Computed values

CaTaNbO6 [No. 33]
functional: DFT (r2SCAN)
shear modulus μ: 81 GPa
modulus of elasticity in tension: 203 GPa

ordered Ta0.5Nb0.5OI2 [No. 1]
functional: r²SCAN+D4
shear modulus μ: 22 GPa
modulus of elasticity in tension: 54 GPa

ordered Al2Ge0.5Si0.5Te [No. 121]
functional: r²SCAN+rVV10
shear modulus μ: 33 GPa
modulus of elasticity in tension: 84 GPa

BaPbV2O7 [P21/c]
functional: r²SCAN+rVV10
shear modulus μ: 26 GPa
modulus of elasticity in tension: 66 GPa

Ti23MoN25Br12F11 [No. 25]
functional: r²SCAN+rVV10
shear modulus μ: 31 GPa
modulus of elasticity in tension: 75 GPa

ordered Ga0.2Al0.8N [No. 156]
functional: DFT (r2SCAN)
shear modulus μ: 128 GPa
modulus of elasticity in tension: 320 GPa

Bi3SbS6 [No. 166]
functional: r²SCAN+rVV10
shear modulus μ: 21 GPa
modulus of elasticity in tension: 54 GPa

Rb2CdZn2Se4 [No. 72]
functional: DFT (r2SCAN)
shear modulus μ: 11 GPa
modulus of elasticity in tension: 30 GPa

ErLuO2(O2) [No. 8]
functional: DFT (r2SCAN)
shear modulus μ: 73 GPa
modulus of elasticity in tension: 193 GPa

ScZrRu2 [Fm-3m]
functional: DFT (r2SCAN)
shear modulus μ: 83 GPa
modulus of elasticity in tension: 215 GPa

AuGaTe2 [P42/mbc]
functional: r²SCAN+rVV10
shear modulus μ: 21 GPa
modulus of elasticity in tension: 51 GPa

Li4Zr5N7 [No. 164]
functional: DFT (r2SCAN)
shear modulus μ: 134 GPa
modulus of elasticity in tension: 321 GPa

La2Y [No. 63]
functional: DFT (PBEsol)
shear modulus μ: 23 GPa
modulus of elasticity in tension: 56 GPa

PbYBi3Si3O13 [P63]
functional: DFT (r2SCAN)
shear modulus μ: 49 GPa
modulus of elasticity in tension: 122 GPa

Sc3Hf3Os4Ir2 [No. 25]
functional: DFT (r2SCAN)
shear modulus μ: 109 GPa
modulus of elasticity in tension: 277 GPa

LiVN2 [No. 122]
functional: DFT (r2SCAN)
shear modulus μ: 54 GPa
modulus of elasticity in tension: 135 GPa